First-principles data

Within r2SCAN, Ni3InSn4Sb (nickel indium tin antimonide) [P3m1, #156] is found to have an energy of formation of -0.1 eV/atom. Within r2SCAN, Ba2CaIrO6 [Fm-3m] is found to have an elongation of the equilibrium shape of 1, a flatness of the equilibrium shape of 1, a mean surface energy of the equilibrium shape of 1.15 J/m², a formation energy of a 5 nm particle of -2.264 eV per atom and a sphericity of the equilibrium shape of 0.97. He at an interstitial site in NaLaZr7O16 (sodium lanthanum zirconium oxide) [R3, #146] was studied in r2SCAN (remark: in a cell of 25 atoms), where its binding energy of one added He atom equals -0.85 eV and its volume that one added He atom takes up equals 2.4 Å³. Within r2SCAN, Chevrel-phase LaMo6Se8 is found to have a shear modulus of 34 GPa and a Young's modulus of 89 GPa.